crystal	space group	case	method	remark	result	experiment
orthorhombic KGd2AgS4	No. 63	-	DFT-r2SCAN	-	density 4.99 g/cm³; energy above competing phases 9 meV/atom; cohesive energy 4.78 eV/atom	-
MgSnP2	I-42d	-	r²SCAN+rVV10	-	bulk modulus 64 GPa	-
monoclinic Zn2TeS	No. 8	-	Boltzmann equation in r²SCAN	-	share of the lattice thermal conductivity that is tunnelling between modes at 300 K by the Boltzmann equation in r2SCAN 0.82 %; ratio of the best direction's lattice thermal conductivity to the worst's at 300 K by the Boltzmann equation in r2SCAN 1.27; lattice thermal conductivity in its worst direction at 300 K by the Boltzmann equation in r2SCAN 9.62 W/(m K); mean width of the phonons, as a share of their frequency, at 300 K by the Boltzmann equation in r2SCAN 1.69 %; mean lattice thermal conductivity at 300 K by the Boltzmann equation in r2SCAN 10.90 W/(m K)	-
rhombohedral Li4Sn3O8(11-20) slab	No. 166	-	DFT-r2SCAN	-	surface energy 0.35 J/m2	-
orthorhombic Ca3Bi2O7	No. 36	-	G0W0@r²SCAN	-	narrowing of the bands at the Fermi level by G0W0 from r2SCAN -9 %; occupied bandwidth by G0W0 from r2SCAN 1.46 eV; quasiparticle weight Z at the Fermi level by G0W0 from r2SCAN 0.589	-
tetragonal FeTiSbO6	No. 102	-	PBEsol+DMFT at 600 K with no U on the anions, paramagnetic, at long wavelengths	-	long-wave refractive index by DMFT 2.406	-
chalcopyrite AgAlSe2	-	-	r²SCANh	without LO-TO splitting	highest zone-center phonon 365 cm-1	-
orthorhombic Mg4ZnSe5(100) slab	No. 36	-	DFT-r2SCAN	-	surface energy 0.43 J/m2	-
Ag4Zn3Al2	P-1	(212) surface	DFT-r2SCAN	-	work function 4.56 eV	-
monoclinic ScZr4N4	No. 12	spin-orbit: if heavy	phonons alone in r²SCAN, at 300 K	-	phonon-limited resistivity at 300 K 39.90 μΩ cm; mean free path of electrons at 300 K in r2SCAN, with any correction for spin-orbit coupling 4.3 nm	-
β-NaAlO2	-	-	DFT-r2SCAN	-	formation energy -2.81 eV/atom	formation enthalpy = -1137.3 kJ/mol (298 K)
triclinic PdCrF6	No. 2	-	Boltzmann equation in the hybrid HSE06	-	share of the lattice thermal conductivity that is tunnelling between modes at 300 K by the Boltzmann equation in HSE06 3.54 %; mean width of the phonons, as a share of their frequency, at 300 K by the Boltzmann equation in HSE06 2.41 %	-
tetragonal Ba3ZnON2	No. 123	-	DFT-r2SCAN	-	electronic permittivity by r2SCAN 5.75	-
cubic Ca3LaTe4	No. 221	-	DFT-r2SCAN	-	contrast of the reflectance between polarisations at 633 nm 0 points; mean ε2 of the transitions between bands from 800 to 2500 nm 1.4; mean absorption of a small sphere in water from 700 to 1350 nm 13.0 μm² per μm³; mean absorption of a small sphere in water from 400 to 700 nm 1.4 μm² per μm³	-
tetragonal Ru8Rh	No. 139	-	r²SCAN+DMFT at 600 K with a fixed double counting	with mostly assumed scattering	paramagnet's electronic thermal conductivity at 600 K by DMFT 161.5 W/(m K)	-
monoclinic BiAsO4	No. 14	-	DFT-r2SCAN	-	density 7.14 g/cm³; energy above competing phases -135 meV/atom; cohesive energy 4.14 eV/atom	density = 7.14 g/cm³ (monoclinic, 298 K)
hexagonal Ba2RhCu	No. 194	-	rev-vdW-DF2	-	density 5.37 g/cm³; energy above competing phases -53 meV/atom; states at Fermi level 0.31 per eV per atom	-
orthorhombic Ag3PS4	No. 31	-	DFT-r2SCAN	-	electronic permittivity by r2SCAN 6.42	-
trigonal Mg2Ni2Ta2O9	No. 165	-	Boltzmann equation in r²SCAN+U	without scattering by spins	ratio of the best direction's lattice thermal conductivity to the worst's at 300 K by the Boltzmann equation in r2SCAN+U 1.08; lattice thermal conductivity in its worst direction at 300 K by the Boltzmann equation in r2SCAN+U 7.94 W/(m K); mean lattice thermal conductivity at 300 K by the Boltzmann equation in r2SCAN+U 8.14 W/(m K); mean lattice thermal conductivity in r2SCAN+U at 300 K in grains of 50 nm 3.5 W/(m K)	-
stannite CuZn2InSe4	-	temperature: 600, bands: hse06, carriers: holes, doping: 19	r²SCAN's bands fitted to HSE06's (with spin-orbit coupling)	-	band gap of the bands used, in HSE06 with spin-orbit coupling 1.37 eV	-
rhombohedral LaSnO	No. 166	temperature: 300	DFT-r2SCAN	-	lattice thermal conductivity in its best direction at 300 K by the Boltzmann equation in r2SCAN 3.86 W/(m K); mean lattice thermal conductivity with one isotope of each element at 300 K by the Boltzmann equation in r2SCAN 3.59 W/(m K); share of the heat-carrying phonons' scattering that is by four-phonon collisions at 300 K by the Boltzmann equation in r2SCAN 7.1 %; free path beyond which half of the heat is carried at 300 K by the Boltzmann equation in r2SCAN 29.0 nm; lattice thermal conductivity along a at 300 K by the Boltzmann equation in r2SCAN 3.42 W/(m K); lattice thermal conductivity along b at 300 K by the Boltzmann equation in r2SCAN 3.42 W/(m K)	-
Ba5Sb4	Cmce	-	r²SCAN+rVV10	-	density 5.32 g/cm³; energy above competing phases -38 meV/atom; cohesive energy 3.79 eV/atom	Ba5Sb4 (Gd5Si4 type, Pnma): density = 5.37 g/cm³ (X-ray density, X-ray diffraction)
orthorhombic Tb3Ni4Si4	No. 71	-	isotropic Eliashberg theory in r²SCAN	-	superconducting temperature by isotropic Eliashberg theory 2.0 K	-
ZnGaPS	R3m	-	HSE06+D3	-	volume 19.5 Å³/atom	-